Relaxed structures from a DFT study of these cases:
- Hf(NO3)4 adsorbed on a full inhibitor layer of bis(dimethylamino)dimethylsilane (bound by SiMe2(NMe2)2 + H* → SiC4H12N* + C2H7N; 1.7 per nm²) on amorphous HfO2 with 6.7 OH per nm²
- the reaction O-H* + Hf(NO3)4 → O-Hf(NO3)3* + HNO3 at a full inhibitor layer of bis(dimethylamino)dimethylsilane (bound by SiMe2(NMe2)2 + H* → SiC4H12N* + C2H7N; 1.7 per nm²) on amorphous HfO2 with 6.7 OH per nm²
- the reaction O-[C4H12NSi]* + Hf(NO3)4 → O-Hf(NO3)3* + [C4H12NSi]NO3 at a full inhibitor layer of bis(dimethylamino)dimethylsilane (bound by SiMe2(NMe2)2 + H* → SiC4H12N* + C2H7N; 1.7 per nm²) on amorphous HfO2 with 6.7 OH per nm²
- Hf(NO3)4 adsorbed on a full inhibitor layer of bis(dimethylamino)dimethylsilane (bound by SiMe2(NMe2)2 + H* → SiC4H12N* + C2H7N; 1.7 per nm²), less one molecule per cell, on amorphous HfO2 with 6.7 OH per nm²
- the reaction Hf(NO3)4 → Hf(NO3)3* + NO3* at a full inhibitor layer of bis(dimethylamino)dimethylsilane (bound by SiMe2(NMe2)2 + H* → SiC4H12N* + C2H7N; 1.7 per nm²), less one molecule per cell, on amorphous HfO2 with 6.7 OH per nm²
- the reaction O-H* + Hf(NO3)4 → O-Hf(NO3)3* + HNO3 at a full inhibitor layer of bis(dimethylamino)dimethylsilane (bound by SiMe2(NMe2)2 + H* → SiC4H12N* + C2H7N; 1.7 per nm²), less one molecule per cell, on amorphous HfO2 with 6.7 OH per nm²
- the reaction O-[C4H12NSi]* + Hf(NO3)4 → O-Hf(NO3)3* + [C4H12NSi]NO3 at a full inhibitor layer of bis(dimethylamino)dimethylsilane (bound by SiMe2(NMe2)2 + H* → SiC4H12N* + C2H7N; 1.7 per nm²), less one molecule per cell, on amorphous HfO2 with 6.7 OH per nm²

They can include metastable forms and reference structures, such as a clean host or a free molecule. Learned potentials proposed many of the starting structures, and made any amorphous part.

A slab (C8H36Hf29N6O75Si2), relaxed in r2SCAN+rVV10 with the first 49 atoms held:
156
Lattice="11.0452 0 0 -0.3012 10.8186 0 0 0 32.5" pbc="T T F"
H 3.936 6.808 6
O 4.147 7.473 6.655
H 0.503 1.544 7.021
H 2.618 3.776 7.005
O 1.034 0.885 7.479
O 1.971 3.436 7.627
H 6.892 8.544 7.691
O 1.544 9.102 7.869
O 9.528 8.735 8.066
Hf 3.057 7.979 8.209
H 4.377 10.627 8.22
O 2.018 6.307 8.3
O 4.565 9.685 8.312
O 6.901 8.257 8.61
Hf -0.088 9.996 8.559
O 10.165 4.413 8.75
Hf 2.333 1.742 8.914
O 4.261 1.958 8.916
Hf 1.026 4.792 8.981
H 6.879 6.044 8.958
O 9.872 0.572 9.287
O 6.962 5.309 9.578
O 7.571 2.533 9.751
Hf 8.725 8.243 9.782
O 1.72 0.124 9.932
Hf 5.617 9.168 10.042
O 1.548 3.061 10.13
Hf 8.717 4.309 10.109
O 3.958 7.954 10.117
Hf 5.618 2.347 10.356
O 9.403 6.454 10.389
O 10.53 9.066 10.431
O 5.564 0.263 10.567
Hf 8.797 1.012 10.78
O 7.66 9.826 10.836
O 0.983 5.385 10.872
O 5.046 4.194 10.951
O 6.887 7.56 10.973
O 9.74 2.813 11.216
Hf 6.206 5.764 11.69
O 1.466 8.172 11.661
Hf 0.733 10.249 11.7
Hf -0.152 6.857 11.828
Hf 0.517 3.438 11.92
O 7.726 4.499 11.956
O 4.279 2.079 12.061
O 6.846 1.814 12.203
Hf 3.387 7.977 12.179
O 5.192 9.052 12.168
O 9.965 0.172 12.265
O 4.179 6.118 12.343
O 0.994 1.487 12.351
O 2.789 10.183 12.547
Hf 5.153 0.298 12.631
O 10.292 5.038 12.599
Hf 7.384 8.701 12.739
Hf 4.039 3.971 12.813
O 9.409 8.102 12.791
O 2.076 3.957 13.149
O 6.75 6.895 13.466
O 6.696 10.465 13.483
Hf 7.492 3.144 13.595
O 5.805 4.291 13.61
O 0.456 9.91 13.732
O 0.384 6.877 13.915
Hf 10.794 1.065 13.995
O -0.058 3.155 14.223
O 3.018 8.121 14.24
O 8.867 1.74 14.269
O 4.445 0.101 14.527
Hf 10.238 5.158 14.585
Hf 10.16 8.604 14.744
O 8.293 4.711 14.819
O 7.944 8.772 14.837
Hf 2.255 10.085 14.764
H 5.789 4.921 14.914
O 3.876 2.806 14.985
Hf 7.908 0.148 15.134
O 1.569 1.221 15.092
O 6.56 1.885 15.059
Hf 1.881 3.323 15.12
O 3.229 5.227 15.051
Hf 7.444 6.718 15.371
Hf 1.937 6.806 15.364
O 9.626 10.525 15.395
O 9.479 6.849 15.625
O 0.765 5.045 15.821
O 5.869 5.381 15.832
O 1.001 8.629 15.86
Hf 4.893 1.403 16.007
O 6.235 10.772 16.705
Hf 4.192 4.828 16.847
O 3.122 10.72 16.767
O 6.73 7.654 17.001
H 6.136 9.844 16.984
O 2.43 3.6 17.205
O 2.969 6.598 17.172
O 5.035 2.938 17.421
H 1.699 4.154 17.515
H 7.611 4.618 17.594
H 6.145 7.156 17.59
H 8.185 2.962 17.727
H 3.011 7.382 17.783
H 0.142 9.989 17.807
H 0.771 0.895 17.944
H 5.714 3.048 18.165
C 7.937 3.859 18.306
Si 2.531 10.477 18.283
C 0.697 10.735 18.376
O 5.075 5.508 18.544
H 5.021 9.204 18.653
H 8.852 4.207 18.805
N 2.948 8.845 18.843
H 3.321 1.885 19.22
O 0.742 5.084 19.181
H 4.762 0.871 19.333
N 6.859 3.569 19.253
C 4.322 8.729 19.343
C 3.673 0.872 19.431
H 4.599 7.674 19.417
H 1.014 8.201 19.378
H 0.344 10.733 19.412
H 7.502 1.603 19.625
H 7.669 6.725 19.58
Si 5.937 4.975 19.808
C 2.017 8.246 19.802
H 2.335 7.224 20.026
C 7.242 2.511 20.181
N 0.669 4.506 20.213
O 0.16 3.324 20.347
H 4.448 9.194 20.331
C 7.1 6.299 20.411
H 3.435 0.631 20.47
H 8.115 2.787 20.788
H 4.227 3.51 20.809
H 1.975 8.797 20.755
H 6.417 2.272 20.851
H 6.563 7.119 20.894
H 7.805 5.891 21.141
C 4.787 4.386 21.155
O 1.079 4.996 21.343
H 4.071 5.182 21.38
O 10.269 1.492 22.072
H 5.303 4.125 22.082
O 2.049 1.934 22.214
Hf 0.371 3.291 22.516
O 9.441 4.229 22.539
N 2.787 2.485 23.132
N 10.146 1.139 23.311
O 3.861 2.096 23.433
N 9.73 5.035 23.521
O 9.578 0.167 23.672
O 2.202 3.504 23.675
O -0.108 4.866 23.948
O 8.971 5.826 23.965
O 10.723 1.982 24.118

A slab (C8H36Hf29N6O75Si2), relaxed in r2SCAN+rVV10 with the first 49 atoms held:
156
Lattice="11.0452 0 0 -0.3012 10.8186 0 0 0 32.5" pbc="T T F"
H 3.936 6.808 6
O 4.147 7.473 6.655
H 0.503 1.544 7.021
H 2.618 3.776 7.005
O 1.034 0.885 7.479
O 1.971 3.436 7.627
H 6.892 8.544 7.691
O 1.544 9.102 7.869
O 9.528 8.735 8.066
Hf 3.057 7.979 8.209
H 4.377 10.627 8.22
O 2.018 6.307 8.3
O 4.565 9.685 8.312
O 6.901 8.257 8.61
Hf -0.088 9.996 8.559
O 10.165 4.413 8.75
Hf 2.333 1.742 8.914
O 4.261 1.958 8.916
Hf 1.026 4.792 8.981
H 6.879 6.044 8.958
O 9.872 0.572 9.287
O 6.962 5.309 9.578
O 7.571 2.533 9.751
Hf 8.725 8.243 9.782
O 1.72 0.124 9.932
Hf 5.617 9.168 10.042
O 1.548 3.061 10.13
Hf 8.717 4.309 10.109
O 3.958 7.954 10.117
Hf 5.618 2.347 10.356
O 9.403 6.454 10.389
O 10.53 9.066 10.431
O 5.564 0.263 10.567
Hf 8.797 1.012 10.78
O 7.66 9.826 10.836
O 0.983 5.385 10.872
O 5.046 4.194 10.951
O 6.887 7.56 10.973
O 9.74 2.813 11.216
Hf 6.206 5.764 11.69
O 1.466 8.172 11.661
Hf 0.733 10.249 11.7
Hf -0.152 6.857 11.828
Hf 0.517 3.438 11.92
O 7.726 4.499 11.956
O 4.279 2.079 12.061
O 6.846 1.814 12.203
Hf 3.387 7.977 12.179
O 5.192 9.052 12.168
O 9.969 0.175 12.262
O 4.181 6.12 12.347
O 0.998 1.492 12.353
O 2.786 10.186 12.55
Hf 5.156 0.299 12.631
O 10.29 5.04 12.598
Hf 7.384 8.699 12.741
Hf 4.039 3.962 12.818
O 9.408 8.104 12.791
O 2.071 3.989 13.154
O 6.751 6.893 13.467
O 6.703 10.467 13.478
Hf 7.489 3.149 13.591
O 5.804 4.295 13.616
O 0.453 9.911 13.731
O 0.385 6.878 13.917
Hf 10.792 1.069 13.997
O -0.056 3.158 14.221
O 3.011 8.119 14.241
O 8.866 1.745 14.274
O 4.457 0.08 14.526
Hf 10.239 5.158 14.582
Hf 10.155 8.606 14.744
O 8.292 4.714 14.817
O 7.939 8.771 14.839
Hf 2.253 10.09 14.76
O 3.857 2.783 14.913
H 5.773 4.923 14.94
O 6.555 1.888 15.047
Hf 7.903 0.15 15.133
O 1.559 1.222 15.095
Hf 1.882 3.332 15.119
O 3.234 5.236 15.093
Hf 7.442 6.715 15.375
Hf 1.928 6.809 15.368
O 9.621 10.526 15.393
O 9.478 6.849 15.62
O 0.765 5.042 15.821
O 5.863 5.388 15.853
O 0.998 8.634 15.864
Hf 4.877 1.424 15.979
O 6.225 10.789 16.701
O 3.111 10.769 16.757
Hf 4.189 4.878 16.897
O 6.75 7.649 17.017
H 6.12 9.866 16.992
H 8.085 3.374 17.208
O 2.468 3.584 17.202
O 2.948 6.635 17.204
O 5.064 2.981 17.375
H 1.739 4.07 17.613
H 6.175 7.161 17.621
H 0.098 10.133 17.719
H 8.042 5.029 17.818
H 2.976 7.448 17.775
H 0.773 1.028 17.87
H 5.837 3.156 17.994
C 8.131 3.982 18.121
C 0.958 0.043 18.308
Si 2.489 10.565 18.263
O 10.576 6.386 18.384
H 9.123 3.838 18.576
O 5.096 5.499 18.602
H 4.947 9.203 18.723
N 2.858 8.923 18.826
H 7.217 1.532 18.854
N 7.066 3.628 19.054
H 3.339 1.965 19.177
H 0.575 0.05 19.332
H 0.869 8.43 19.274
C 3.631 0.942 19.421
H 4.721 0.883 19.373
N -0.159 5.93 19.424
C 4.205 8.748 19.383
H 4.439 7.681 19.459
C 7.274 2.304 19.634
O 0.607 4.886 19.569
H 7.746 6.765 19.561
C 1.862 8.331 19.71
Si 6.086 4.913 19.758
H 2.093 7.267 19.837
H 8.256 2.219 20.112
H 6.509 2.089 20.378
C 7.154 6.317 20.363
H 4.306 9.2 20.38
H 3.333 0.74 20.455
O 10.505 6.405 20.573
H 1.851 8.791 20.713
H 4.482 3.34 20.798
H 6.521 7.11 20.772
C 5.12 4.153 21.153
H 7.836 6.011 21.161
O 1.765 3.196 21.31
O 9.965 3.366 21.483
H 4.478 4.922 21.586
Hf 0.469 4.882 21.75
O 2.37 5.944 21.845
H 5.763 3.766 21.946
N 9.203 3.839 22.424
N 1.947 2.874 22.549
O 8.174 3.352 22.746
N 1.991 6.745 22.797
O 2.638 1.982 22.906
O 9.704 4.901 22.966
O 0.77 6.526 23.155
O 2.689 7.573 23.273
O 1.284 3.645 23.36

A slab (C8H36Hf28N2O63Si2), relaxed in r2SCAN+rVV10 with the first 49 atoms held:
139
Lattice="11.0452 0 0 -0.3012 10.8186 0 0 0 30" pbc="T T F"
H 3.936 6.808 6
O 4.147 7.473 6.655
H 0.503 1.544 7.021
H 2.618 3.776 7.005
O 1.034 0.885 7.479
O 1.971 3.436 7.627
H 6.892 8.544 7.691
O 1.544 9.102 7.87
O 9.528 8.735 8.066
Hf 3.057 7.979 8.209
H 4.377 10.627 8.22
O 2.018 6.307 8.3
O 4.565 9.685 8.312
O 6.901 8.257 8.61
Hf -0.088 9.996 8.559
O 10.165 4.413 8.75
Hf 2.333 1.742 8.914
O 4.261 1.958 8.916
Hf 1.026 4.792 8.981
H 6.879 6.044 8.958
O 9.872 0.572 9.287
O 6.962 5.309 9.578
O 7.571 2.533 9.751
Hf 8.725 8.243 9.782
O 1.72 0.124 9.932
Hf 5.617 9.168 10.042
O 1.548 3.061 10.13
Hf 8.717 4.309 10.109
O 3.958 7.954 10.117
Hf 5.618 2.347 10.356
O 9.403 6.454 10.389
O 10.53 9.066 10.431
O 5.564 0.263 10.567
Hf 8.797 1.012 10.78
O 7.66 9.826 10.836
O 0.983 5.385 10.872
O 5.046 4.194 10.951
O 6.887 7.56 10.973
O 9.74 2.813 11.216
Hf 6.206 5.764 11.69
O 1.466 8.172 11.661
Hf 0.733 10.249 11.7
Hf -0.152 6.857 11.828
Hf 0.517 3.438 11.92
O 7.726 4.499 11.956
O 4.279 2.079 12.061
O 6.846 1.814 12.203
Hf 3.387 7.977 12.179
O 5.192 9.052 12.168
O 9.963 0.171 12.265
O 4.178 6.117 12.341
O 0.992 1.485 12.35
O 2.79 10.184 12.548
Hf 5.151 0.298 12.632
O 10.293 5.037 12.598
Hf 7.384 8.703 12.74
Hf 4.037 3.975 12.807
O 9.409 8.1 12.79
O 2.077 3.949 13.152
O 6.747 6.895 13.465
O 6.693 10.464 13.487
Hf 7.491 3.142 13.595
O 5.802 4.284 13.607
O 0.456 9.91 13.731
O 0.384 6.875 13.914
Hf 10.794 1.065 13.995
O -0.058 3.155 14.225
O 3.021 8.121 14.238
O 8.867 1.738 14.269
O 4.442 0.107 14.529
Hf 10.239 5.157 14.584
Hf 10.16 8.601 14.744
O 8.294 4.711 14.814
O 7.946 8.772 14.835
Hf 2.255 10.086 14.765
H 5.792 4.912 14.909
O 3.876 2.809 15.022
O 3.232 5.222 15.046
Hf 7.909 0.147 15.137
O 1.57 1.22 15.092
O 6.563 1.884 15.071
Hf 1.882 3.323 15.127
Hf 7.44 6.716 15.369
Hf 1.943 6.802 15.361
O 9.628 10.525 15.396
O 9.477 6.848 15.628
O 0.764 5.047 15.824
O 5.876 5.367 15.83
O 1.003 8.624 15.857
Hf 4.897 1.393 16.021
O 6.239 10.76 16.709
Hf 4.2 4.809 16.845
O 3.116 10.713 16.775
O 6.709 7.66 16.985
H 6.141 9.829 16.981
O 2.42 3.61 17.213
O 2.976 6.589 17.166
O 5.022 2.918 17.442
H 1.705 4.18 17.528
H 7.668 4.553 17.546
H 8.102 2.853 17.633
H 6.131 7.158 17.576
H 0.11 9.957 17.741
H 3.018 7.384 17.766
H 0.725 0.862 17.908
H 5.71 3.041 18.18
C 7.951 3.757 18.236
Si 2.488 10.458 18.277
C 0.649 10.697 18.33
O 5.101 5.501 18.525
H 8.905 4.023 18.711
H 4.981 9.21 18.711
N 2.909 8.824 18.83
H 3.244 1.876 19.209
N 6.884 3.542 19.214
H 0.957 8.177 19.288
H 4.665 0.854 19.427
H 7.794 6.683 19.359
H 4.556 7.658 19.428
C 4.268 8.711 19.37
H 0.282 10.677 19.359
C 3.572 0.864 19.455
H 7.425 1.546 19.56
C 1.951 8.182 19.734
Si 6.024 4.993 19.76
H 2.252 7.142 19.904
C 7.217 2.458 20.131
C 7.244 6.321 20.23
H 4.358 9.155 20.372
H 3.267 0.644 20.482
H 8.106 2.681 20.738
H 6.736 7.182 20.672
H 1.895 8.676 20.716
H 6.383 2.255 20.802
H 4.322 3.64 20.94
H 7.968 5.952 20.963
C 4.957 4.491 21.2
H 4.299 5.323 21.463
H 5.531 4.23 22.091

A slab (C8H36Hf28N2O63Si2), relaxed in r2SCAN+rVV10 with the first 49 atoms held:
139
Lattice="11.0452 0 0 -0.3012 10.8186 0 0 0 30" pbc="T T F"
H 3.936 6.808 6
O 4.147 7.473 6.655
H 0.503 1.544 7.021
H 2.618 3.776 7.005
O 1.034 0.885 7.479
O 1.971 3.436 7.627
H 6.892 8.544 7.691
O 1.544 9.102 7.87
O 9.528 8.735 8.066
Hf 3.057 7.979 8.209
H 4.377 10.627 8.22
O 2.018 6.307 8.3
O 4.565 9.685 8.312
O 6.901 8.257 8.61
Hf -0.088 9.996 8.559
O 10.165 4.413 8.75
Hf 2.333 1.742 8.914
O 4.261 1.958 8.916
Hf 1.026 4.792 8.981
H 6.879 6.044 8.958
O 9.872 0.572 9.287
O 6.962 5.309 9.578
O 7.571 2.533 9.751
Hf 8.725 8.243 9.782
O 1.72 0.124 9.932
Hf 5.617 9.168 10.042
O 1.548 3.061 10.13
Hf 8.717 4.309 10.109
O 3.958 7.954 10.117
Hf 5.618 2.347 10.356
O 9.403 6.454 10.389
O 10.53 9.066 10.431
O 5.564 0.263 10.567
Hf 8.797 1.012 10.78
O 7.66 9.826 10.836
O 0.983 5.385 10.872
O 5.046 4.194 10.951
O 6.887 7.56 10.973
O 9.74 2.813 11.216
Hf 6.206 5.764 11.69
O 1.466 8.172 11.661
Hf 0.733 10.249 11.7
Hf -0.152 6.857 11.828
Hf 0.517 3.438 11.92
O 7.726 4.499 11.956
O 4.279 2.079 12.061
O 6.846 1.814 12.203
Hf 3.387 7.977 12.179
O 5.192 9.052 12.168
O 9.976 0.179 12.263
O 1.005 1.494 12.36
O 4.181 6.125 12.355
Hf 5.144 0.297 12.632
O 10.287 5.039 12.597
O 2.786 10.194 12.556
Hf 7.377 8.694 12.745
Hf 4.041 3.95 12.832
O 9.404 8.111 12.791
O 2.067 4.016 13.145
O 6.752 6.891 13.468
O 6.702 10.469 13.473
Hf 7.485 3.161 13.583
O 5.808 4.316 13.629
O 0.456 9.918 13.733
O 0.382 6.889 13.908
Hf 10.799 1.073 14
O -0.048 3.16 14.223
O 3.013 8.115 14.235
O 8.869 1.753 14.267
O 4.473 0.034 14.546
Hf 10.252 5.163 14.582
Hf 10.155 8.608 14.731
O 3.855 2.74 14.794
O 8.298 4.717 14.834
Hf 2.252 10.085 14.767
O 7.929 8.765 14.852
O 6.558 1.903 15.038
H 5.723 4.96 14.999
Hf 7.901 0.164 15.12
O 1.562 1.223 15.114
Hf 1.885 3.347 15.116
O 3.222 5.19 15.139
Hf 7.466 6.673 15.374
Hf 1.938 6.805 15.368
O 9.614 10.527 15.391
O 9.494 6.854 15.621
O 0.777 5.061 15.802
Hf 4.866 1.455 15.937
O 5.828 5.432 15.9
O 1.003 8.636 15.855
O 6.517 0.001 16.696
O 3.107 10.798 16.8
H 5.989 9.914 16.949
Hf 4.158 4.932 16.977
O 2.486 3.567 17.178
O 3.004 6.724 17.159
O 6.961 7.466 17.158
O 5.018 2.963 17.382
H 7.59 8.088 17.532
H 8.141 3.333 17.552
H 2.74 2.807 17.71
H 0.653 0.733 17.843
H 7.608 4.992 17.843
H 3.024 7.532 17.757
H 0.161 9.809 17.827
H 5.738 3.087 18.096
C 7.923 4.069 18.333
Si 2.497 10.485 18.293
C 0.648 10.631 18.352
H 5.031 9.397 18.615
O 4.828 5.369 18.812
N 2.996 8.872 18.822
H 8.848 4.274 18.888
N 6.855 3.587 19.215
H 4.753 7.755 19.195
H 7.575 1.615 19.289
C 4.397 8.786 19.259
H 4.61 1.015 19.396
H 1.103 8.162 19.417
H 0.279 10.677 19.38
C 3.532 0.886 19.517
H 3.075 1.878 19.46
H 7.365 6.774 19.664
C 2.124 8.207 19.796
C 7.295 2.423 19.976
Si 5.857 4.857 19.955
H 2.473 7.183 19.954
H 4.524 9.144 20.291
H 3.353 0.523 20.535
C 6.941 6.257 20.528
H 6.493 2.057 20.616
H 8.171 2.641 20.603
H 2.119 8.717 20.771
H 4.369 3.213 21.078
H 6.366 6.986 21.103
H 7.759 5.903 21.161
C 4.93 4.1 21.38
H 4.21 4.83 21.756
H 5.586 3.823 22.209

A slab (C8H36Hf29N6O75Si2), relaxed in r2SCAN+rVV10 with the first 49 atoms held:
156
Lattice="11.0452 0 0 -0.3012 10.8186 0 0 0 32.5" pbc="T T F"
H 3.936 6.808 6
O 4.147 7.473 6.655
H 0.503 1.544 7.021
H 2.618 3.776 7.005
O 1.034 0.885 7.479
O 1.971 3.436 7.627
H 6.892 8.544 7.691
O 1.544 9.102 7.869
O 9.528 8.735 8.066
Hf 3.057 7.979 8.209
H 4.377 10.627 8.22
O 2.018 6.307 8.3
O 4.565 9.685 8.312
O 6.901 8.257 8.61
Hf -0.088 9.996 8.559
O 10.165 4.413 8.75
Hf 2.333 1.742 8.914
O 4.261 1.958 8.916
Hf 1.026 4.792 8.981
H 6.879 6.044 8.958
O 9.872 0.572 9.287
O 6.962 5.309 9.578
O 7.571 2.533 9.751
Hf 8.725 8.243 9.782
O 1.72 0.124 9.932
Hf 5.617 9.168 10.042
O 1.548 3.061 10.13
Hf 8.717 4.309 10.109
O 3.958 7.954 10.117
Hf 5.618 2.347 10.356
O 9.403 6.454 10.389
O 10.53 9.066 10.431
O 5.564 0.263 10.567
Hf 8.797 1.012 10.78
O 7.66 9.826 10.836
O 0.983 5.385 10.872
O 5.046 4.194 10.951
O 6.887 7.56 10.973
O 9.74 2.813 11.216
Hf 6.206 5.764 11.69
O 1.466 8.172 11.661
Hf 0.733 10.249 11.7
Hf -0.152 6.857 11.828
Hf 0.517 3.438 11.92
O 7.726 4.499 11.956
O 4.279 2.079 12.061
O 6.846 1.814 12.203
Hf 3.387 7.977 12.179
O 5.192 9.052 12.168
O 9.969 0.172 12.252
O 0.989 1.485 12.316
O 4.159 6.109 12.334
O 2.799 10.159 12.546
Hf 5.18 0.298 12.646
O 10.249 5.047 12.551
Hf 4.009 3.986 12.731
O 9.411 8.094 12.769
Hf 7.368 8.709 12.763
O 2.098 3.931 13.256
O 6.714 6.892 13.481
O 6.694 10.475 13.522
Hf 7.416 3.116 13.623
O 5.713 4.254 13.633
O 0.444 9.899 13.7
O 0.426 6.785 13.914
Hf 10.787 1.075 13.975
O -0.06 3.179 14.115
O 8.85 1.747 14.196
O 3.019 8.088 14.274
O 4.422 0.11 14.526
Hf 10.156 5.103 14.524
Hf 10.13 8.609 14.703
Hf 2.237 10.081 14.73
O 8.239 4.681 14.805
O 7.931 8.774 14.824
O 1.659 1.204 14.951
H 5.698 4.953 15.011
O 6.514 1.853 15.081
Hf 7.947 0.184 15.189
Hf 1.823 3.252 15.246
O 3.137 5.256 15.314
O 9.635 10.502 15.323
O 3.863 2.819 15.359
Hf 7.414 6.68 15.402
Hf 1.863 6.826 15.375
O 9.437 6.825 15.47
O 0.948 8.647 15.818
O 0.569 4.989 15.95
O 5.82 5.351 15.933
Hf 4.924 1.232 16.113
O 10.868 2.085 16.43
O 6.21 10.643 16.693
O 3.014 10.643 16.752
Hf 4.2 4.405 16.883
O 8.781 1.809 16.979
N 9.812 2.492 16.963
H 6.168 9.719 16.994
O 6.95 7.62 17.098
O 2.252 3.715 17.305
H 4.391 8.493 17.31
H 0.35 0.048 17.363
O 9.803 3.642 17.498
O 1.957 6.504 17.492
O 5.044 2.616 17.644
H 7.621 7.77 17.776
O 9.932 6.128 17.912
H 2.137 7.355 18.026
Hf 0.738 4.858 18.058
Si 2.3 10.344 18.216
H 0.044 9.375 18.286
C 0.451 10.384 18.254
C 4.243 8.426 18.389
H 5.341 2.713 18.626
O 4.658 5.119 18.682
H 4.481 7.404 18.686
N 2.852 8.74 18.729
H 7.683 3.282 18.763
H 7.693 5.637 18.77
N 10.179 6.957 18.858
H 4.962 9.1 18.881
H 3.038 1.789 19.045
H 0.393 0.115 19.127
O 0.692 2.815 19.15
O 9.433 7.873 19.115
C 3.262 0.789 19.427
H 7.415 1.686 19.459
O 0.218 6.735 19.468
H 4.341 0.718 19.575
C 7.376 2.761 19.667
C 7.23 5.821 19.739
H 7.03 6.892 19.815
O 2.178 5.026 19.944
N 6.008 3.143 20.044
N 10.812 3.1 20.008
O 10.467 4.322 19.97
Si 5.651 4.889 19.955
C 2.612 8.51 20.16
H 2.777 0.653 20.399
H 2.71 7.447 20.385
H 1.597 8.807 20.428
H 8.091 2.982 20.464
H 7.954 5.558 20.516
H 2.197 2.943 20.576
O 10.361 2.289 20.768
H 3.324 9.065 20.787
H 5.798 1.355 21.128
N 1.974 4.734 21.123
C 5.625 2.426 21.262
O 2.116 3.401 21.444
H 4.571 2.569 21.491
H 4.418 6.401 21.479
C 4.925 5.439 21.585
O 1.737 5.461 22.027
H 6.216 2.748 22.13
H 4.248 4.744 22.076
H 5.757 5.594 22.277

A slab (C8H35Hf29N5O72Si2), relaxed in r2SCAN+rVV10 with the first 49 atoms held:
151
Lattice="11.0452 0 0 -0.3012 10.8186 0 0 0 32.5" pbc="T T F"
H 3.936 6.808 6
O 4.147 7.473 6.655
H 0.503 1.544 7.021
H 2.618 3.776 7.005
O 1.034 0.885 7.479
O 1.971 3.436 7.627
H 6.892 8.544 7.691
O 1.544 9.102 7.869
O 9.528 8.735 8.066
Hf 3.057 7.979 8.209
H 4.377 10.627 8.22
O 2.018 6.307 8.3
O 4.565 9.685 8.312
O 6.901 8.257 8.61
Hf -0.088 9.996 8.559
O 10.165 4.413 8.75
Hf 2.333 1.742 8.914
O 4.261 1.958 8.916
Hf 1.026 4.792 8.981
H 6.879 6.044 8.958
O 9.872 0.572 9.287
O 6.962 5.309 9.578
O 7.571 2.533 9.751
Hf 8.725 8.243 9.782
O 1.72 0.124 9.932
Hf 5.617 9.168 10.042
O 1.548 3.061 10.13
Hf 8.717 4.309 10.109
O 3.958 7.954 10.117
Hf 5.618 2.347 10.356
O 9.403 6.454 10.389
O 10.53 9.066 10.431
O 5.564 0.263 10.567
Hf 8.797 1.012 10.78
O 7.66 9.826 10.836
O 0.983 5.385 10.872
O 5.046 4.194 10.951
O 6.887 7.56 10.973
O 9.74 2.813 11.216
Hf 6.206 5.764 11.69
O 1.466 8.172 11.661
Hf 0.733 10.249 11.7
Hf -0.152 6.857 11.828
Hf 0.517 3.438 11.92
O 7.726 4.499 11.956
O 4.279 2.079 12.061
O 6.846 1.814 12.203
Hf 3.387 7.977 12.179
O 5.192 9.052 12.168
O 9.972 0.171 12.249
O 0.989 1.487 12.313
O 4.158 6.109 12.334
O 10.249 5.047 12.545
O 2.802 10.165 12.549
Hf 5.176 0.296 12.651
Hf 4.008 3.984 12.728
O 9.401 8.092 12.772
Hf 7.361 8.699 12.769
O 2.097 3.947 13.262
O 6.714 6.882 13.484
O 6.696 10.47 13.526
Hf 7.413 3.115 13.624
O 5.709 4.251 13.637
O 0.442 9.896 13.696
O 0.412 6.806 13.907
Hf 10.783 1.067 13.97
O -0.069 3.172 14.113
O 8.848 1.743 14.195
O 3.016 8.094 14.269
O 4.431 0.113 14.54
Hf 10.156 5.103 14.513
Hf 10.126 8.602 14.702
Hf 2.239 10.089 14.728
O 8.238 4.681 14.803
O 7.921 8.756 14.842
O 1.666 1.198 14.925
H 5.694 4.947 15.031
O 6.518 1.856 15.082
Hf 7.942 0.185 15.19
Hf 1.816 3.235 15.241
O 9.628 10.494 15.318
O 3.854 2.824 15.354
O 3.145 5.285 15.362
Hf 7.424 6.663 15.412
Hf 1.852 6.837 15.373
O 9.449 6.815 15.496
O 0.949 8.668 15.814
O 0.598 5.01 15.89
O 5.823 5.34 15.953
Hf 4.924 1.258 16.128
O 10.926 2.035 16.441
O 6.215 10.665 16.708
O 3.007 10.693 16.771
Hf 4.193 4.404 16.896
O 8.831 1.81 16.976
N 9.871 2.478 16.953
H 6.149 9.748 17.019
H 4.31 8.517 17.109
O 6.99 7.538 17.151
O 2.211 3.666 17.297
O 9.877 3.644 17.444
H 0.027 10.45 17.405
O 1.853 6.589 17.498
O 5.093 2.652 17.642
H 7.688 7.8 17.761
Hf 0.768 4.908 17.994
O 9.872 6.109 18.019
H 2.13 7.49 17.995
C 4.223 8.385 18.19
Si 2.356 10.361 18.255
H 7.505 4.22 18.369
H 4.476 7.353 18.425
C 0.513 10.516 18.378
H 5.518 2.851 18.595
N 2.85 8.684 18.631
O 4.514 5.174 18.689
H 4.964 9.031 18.683
H 0.551 0.657 18.83
H 7.951 2.625 18.959
H 0.099 9.727 19.012
N 10.146 6.792 19.067
H 3.248 1.71 19.261
C 7.56 3.595 19.262
H 7.144 6.509 19.405
O 9.471 7.723 19.428
C 3.448 0.666 19.516
H 4.532 0.545 19.586
O 0.175 3.498 19.601
O 0.154 6.405 19.671
N 6.223 3.42 19.847
O 2.008 4.575 19.875
H 8.266 4.051 19.966
Si 5.343 4.957 20.081
C 2.706 8.336 20.056
H 2.814 7.255 20.177
C 6.555 6.345 20.305
N 1.205 3.712 20.355
H 1.715 8.614 20.417
H 3.024 0.482 20.507
H 6.028 7.277 20.526
H 6.686 1.512 20.59
H 3.463 8.834 20.673
C 6.275 2.461 20.952
H 7.236 6.15 21.138
H 5.279 2.275 21.348
O 1.375 3.135 21.391
C 4.345 4.809 21.638
H 3.701 3.934 21.689
H 6.919 2.809 21.769
H 3.707 5.685 21.766
H 5.038 4.779 22.484
